First-principles data

Compound & System & Method & Remark & Distance from the projectile to its nearest atom (at 1.3 fs) [Å] & Distance from the projectile to its nearest atom (at 13 fs) [Å] & Distance from the projectile to its nearest atom (at 24.9 fs) [Å] & Distance from the projectile to its nearest atom (at 37.2 fs) [Å] & Distance from the projectile to its nearest atom (at 50 fs) [Å] & Distance from the projectile to its nearest atom (at 62.9 fs) [Å] \\
\hline
Si(100)-(2×1) with Cl-saturated dimers (1 Cl on each dimer Si) & one impact of a neutral 5 eV Cl atom, normal incidence aimed 1.91 Å from one Si and 0.14 Å from another, these lying 1.2 Å and 2.5 Å below the top respectively, slab at 0 K, host's highest atom as depth zero with negative values above it & r²SCAN molecular dynamics & one trajectory, not a mean & 3.69 & 3.28 & 2.93 & 2.70 & 2.62 & 2.74 \\